DFT results

Q: What does HSE06+D3(BJ) give for a sheet of NbSe5 [Cmcm] (1 layer) (remark: doubtful)?
A: The E$_{vac}$ − E$_{F}$ is 4.33 eV.

Task: estimate the r²SCAN result for Ti2CrMoC4 [P-1].
Answer: D(E) averaged from about 0.4 eV below to about 0.4 eV above E$_{F}$ 0.281 states/eV per atom and largest local spin magnetic moment μ$_{spin}$ 1.951 μB

Task: estimate the r²SCAN result for VNbC [P3m1, no. 156].
Answer: cell length a 3.025 angstrom and cell length c 14.22 angstrom

Q: What does HSE06 give for CdZn$_{2}$Te$_{3}$ [Cmc2$_{1}$, no. 36]?
A: The calculated maximum bandgap in the neighbourhood of the Fermi energy is 1.977 eV and the calculated gap between the highest occupied and lowest unoccupied levels is 1.977 eV.

Task: estimate the PBEsol result for a neutral Pt vacancy (site 1 of 3) in La2Pt4AlGe3 [P-4m2] (30-atom cell).
Answer: D(E) averaged from about 0.4 eV below to about 0.4 eV above E$_{F}$ 0.548 states/eV per atom

Task: estimate the r²SCAN result for an As-on-Si substitution in palladium silicide [Fm-3m, no. 225] (1 in 8).
Answer: D(E) averaged from about 0.4 eV below to about 0.4 eV above E$_{F}$ 0.475 states/eV per atom

Q: What does PBEsol give for a Zr-on-Sc substitution (8-fold site) in GaZn$_{2}$Sc$_{3}$ [P-3m1, no. 164] (1 in 18)?
A: The substitution energy is 0.21 eV.

Task: estimate the HSE06 result for the BaPdGeSi₂ (100) surface [No. 107] (8.8 Å film) (remark: doubtful).
Answer: D(E) averaged from about 0.2 eV below to about 0.2 eV above E$_{F}$ 0.301 states/eV per atom

Task: estimate the SevenNet-l3i5 (machine-learned potential) result for scandium arsenate [Cmcm, no. 63].
Answer: E$_{form}$ -2.21 eV atom⁻¹

Task: estimate the r²SCAN result for a neutral C vacancy (next to 1 Ge and 3 Si) in Ge$_{6}$Si$_{5}$C$_{3}$ [Cm, no. 8] (28-atom cell).
Answer: D(E) averaged from about 0.4 eV below to about 0.4 eV above E$_{F}$ 0.132 states/eV per atom

Q: What does r2SCAN+D3(BJ) give for a two-dimensional structure of Ta$_{2}$Te$_{3}$ [P2$_{1}$/m, no. 11] (1 layer) (remark: doubtful)?
A: The D(E) averaged from about 0.2 eV below to about 0.2 eV above E$_{F}$ is 0.230 states/eV per atom.

Task: estimate the HSE06 result for the (0 1 0) face of CrAgBaTe$_{3}$ [P2$_{1}$/m, no. 11] (8.5 Å film).
Answer: largest local spin magnetic moment μ$_{spin}$ 3.509 μB

Q: What does r²SCAN give for a neutral Fe antisite on the Sc site (20-fold site) in Fe$_{3}$Sc [R-3m, no. 166] (36-atom cell, Fe-rich) (remark: doubtful)?
A: The E$_{f}$ is 1.85 eV.

Q: What does PBEsol give for Zn substituting for Al in Pb2AlTaO6 [R-3] (1 in 4)?
A: The cell length a is 5.567 angstrom, the cell length c is 13.59 angstrom, the mean dopant–neighbour distance over the 6 closest atoms is 2.044 angstrom and the volumetric strain based on volume per atom is 1.375 %.

Q: What does r2SCAN+rVV10+SOC give for a Cu-on-Pb substitution in B1 lead sulphide (6.25% Cu)?
A: The calculated gap between the highest occupied and lowest unoccupied levels is 0.000 eV.

Task: estimate the HSE06 result for the (1 1 0) face of potassium peroxide [Cmce, no. 64] (9.6 Å film).
Answer: IP 3.13 eV

Task: estimate the evGW0@r2SCAN result for RbSe [P31m, no. 157].
Answer: calculated maximum bandgap in the neighbourhood of the Fermi energy 3.148 eV and calculated gap between the highest occupied and lowest unoccupied levels 3.148 eV

Q: What does HISS give for a two-dimensional structure of ZrS$_{2}$Br$_{2}$ [C2/m, no. 12] (1 layer)?
A: The calculated direct band gap is 2.974 eV.

Task: estimate the HSE06 result for a Sb-on-Bi substitution (site 1 of 2) in V$_{2}$Bi$_{4}$O$_{11}$ [P-1, no. 2] (1 in 8).
Answer: cell length a 5.692 angstrom, b-axis length 5.738 angstrom, cell length c 8.277 angstrom, mean dopant–neighbour distance over the 7 closest atoms 2.499 angstrom and volumetric strain based on volume per atom -0.993 %

Task: estimate the rev-vdW-DF2 result for a two-dimensional structure of CuTlSe [P4/nmm, no. 129] (2 layers).
Answer: cleavage energy 0.38 J/m2

Task: estimate the r2SCAN+rVV10 result for HgMnRb$_{2}$Cl$_{6}$ [Fm-3m, no. 225] (remark: not the ground state).
Answer: net spin moment 0.50 Bohr magnetons per atom

Task: estimate the HSE12s result for the (0 1 0) face of ytterbium(II) bromide [Pbcn, no. 60] (8.1 Å film).
Answer: electron affinity χ 2.54 eV

Q: What does PBEsol give for vanadium trioxide [C2/m, no. 12]?
A: The E$_{form}$ is -2.33 eV atom⁻¹.
As measured, V2O3 (hexagonal, R-3c) has a formation enthalpy of -1218.8 kJ/mol (298 K).

Task: estimate the AM05 result for an Ag-on-Rh substitution in Rh$_{2}$ScSi$_{2}$ [I4/mmm, no. 139] (1 in 10) (remark: doubtful: it includes the strain energy of another functional's geometry).
Answer: substitution energy 2.35 eV

Q: What does PBEsol give for Pb2CdTe3 [Immm]?
A: The calculated gap between the highest occupied and lowest unoccupied levels is 0.000 eV.

Q: What does TASK give for the (0 0 1) face of InScYN$_{3}$ [P4/nmm, no. 129] (13.9 Å film)?
A: The electron affinity χ is 1.43 eV.

Task: estimate the LDA result for Sc substituting for Ti in Ti3Ir2Sn3 [P-62m] (1 in 9) (remark: doubtful: it includes the strain energy of another functional's geometry).
Answer: substitution energy -0.47 eV

Task: estimate the AM05 result for BaSrCa2Zn2N4 [Amm2].
Answer: volume 18.4 Å³ per atom

Q: What does HSE06 give for Ca2Ga3Al [Cm] (remark: doubtful: it includes the strain energy of another functional's geometry)?
A: The E$_{form}$ is -0.48 eV atom⁻¹.

Task: estimate the PBEsol result for the (100) surface of Sr2InAs2 [Cmc21] (4.3 Å film).
Answer: E$_{surf}$ 0.56 J/m2

Task: estimate the HSE06 result for Hf2Zr2N3 [C2/m] (remark: doubtful: it includes the strain energy of another functional's geometry).
Answer: E$_{form}$ -1.60 eV atom⁻¹

Q: What does r²SCAN give for a Ge-on-Bi substitution in AlBiF$_{6}$ [R-3, no. 148] (1 in 4)?
A: The cell length a is 5.128 angstrom, the cell length c is 14.00 angstrom, the mean dopant–neighbour distance over the 6 closest atoms is 2.024 angstrom and the volumetric strain based on volume per atom is -3.984 %.